Computed values

Within DFT (PBEsol), the band of the S-H stretch of weakly hydrogen-bonded SH bonded to Mo (one mode per cell) at the reacting site after the step O-MoOCl3* + H2S → O-MoOCl2(SH)* + HCl (earlier: MoOCl4 binds at O-H and loses Cl as HCl) on SiO2(101) (α-cristobalite, 4.9 single silanols/nm²) (1.6 nm² cell) (remark: the product may have lower forms) is found to have an average interatomic distance in the bonds that stretch of 1.363 Å.